DFT results

formula; space group; method; result
Ca₂LaRh₂; Immm; DFT-r2SCAN; (ρλ)_max (worst transport axis) 37.0 ×10⁻¹⁶ Ω m²
Au₃Ca₆Cu; P2₁/m; DFT-r2SCAN; (ρλ)_max (worst transport axis) 31.7 ×10⁻¹⁶ Ω m²
Pd6AuSn2; C2/m; DFT-r2SCAN; (ρλ)_max (worst transport axis) 18.8 ×10⁻¹⁶ Ω m²
GaMgSn₂; P4/mmm; DFT-r2SCAN; (ρλ)_max (worst transport axis) 9.54 ×10⁻¹⁶ Ω m²
Ba₂PdSe₅Zr; Cmc2₁; r²SCAN+rVV10; (ρλ)_max (worst transport axis) 481 ×10⁻¹⁶ Ω m²
NbRu₆Ta₅; Immm; DFT-r2SCAN; (ρλ)_max (worst transport axis) 22.0 ×10⁻¹⁶ Ω m²
CP₃Se₄Y₈; R3̄m; DFT-r2SCAN; (ρλ)_max (worst transport axis) 29.9 ×10⁻¹⁶ Ω m²
AgPd₅S; P4/mmm; DFT-r2SCAN; (ρλ)_max (worst transport axis) 18.3 ×10⁻¹⁶ Ω m²
Bi₅SiY₈; I4̄; r²SCAN+rVV10; "(ρλ)_max (worst transport axis) 59.7 ×10⁻¹⁶ Ω m²; charge-current spin polarization Pj 87 %"
In₂La₂PdRh₃; P3m1; DFT-r2SCAN; (ρλ)_max (worst transport axis) 32.2 ×10⁻¹⁶ Ω m²
Ga₂Sb₂Zr₅; Cmce; DFT-r2SCAN; (ρλ)_max (worst transport axis) 27.6 ×10⁻¹⁶ Ω m²
AsP₂Sc₃; Pnma; DFT-r2SCAN; (ρλ)_max (worst transport axis) 57.7 ×10⁻¹⁶ Ω m²
AuSr₂; Pnma; DFT-r2SCAN; (ρλ)_max (worst transport axis) 39.2 ×10⁻¹⁶ Ω m²
Cu₄PdSb₃Sr₂; P4̄m2; DFT-r2SCAN; (ρλ)_max (worst transport axis) 71.7 ×10⁻¹⁶ Ω m²
Ir₂Mg₂RhY₃Zn; Amm2; DFT-r2SCAN; (ρλ)_max (worst transport axis) 23.5 ×10⁻¹⁶ Ω m²
Sr2Au2Sb; Immm; r²SCAN+rVV10; (ρλ)_max (worst transport axis) 29.3 ×10⁻¹⁶ Ω m²
Pt₅SiZn₂; Pbam; DFT-r2SCAN; (ρλ)_max (worst transport axis) 36.3 ×10⁻¹⁶ Ω m²
NaPd₃Sn₂; P6mm; DFT-r2SCAN; (ρλ)_max (worst transport axis) 24.0 ×10⁻¹⁶ Ω m²
Ni₄Sc₇Y₃; C2/m; DFT-r2SCAN; (ρλ)_max (worst transport axis) 55.8 ×10⁻¹⁶ Ω m²
Au₂Ge₄Pd₂Sr₃; Immm; DFT-r2SCAN; (ρλ)_max (worst transport axis) 39.4 ×10⁻¹⁶ Ω m²
Ga₄Sc₃Y; P4/mmm; DFT-r2SCAN; (ρλ)_max (worst transport axis) 19.6 ×10⁻¹⁶ Ω m²
Al₃MgZn; P2₁/m; DFT-r2SCAN; (ρλ)_max (worst transport axis) 11.3 ×10⁻¹⁶ Ω m²
Sr6Ag2In; Immm; DFT-r2SCAN; (ρλ)_max (worst transport axis) 59.2 ×10⁻¹⁶ Ω m²
Ag₃Ge₄MgSr₂; P4̄m2; DFT-r2SCAN; (ρλ)_max (worst transport axis) 34.5 ×10⁻¹⁶ Ω m²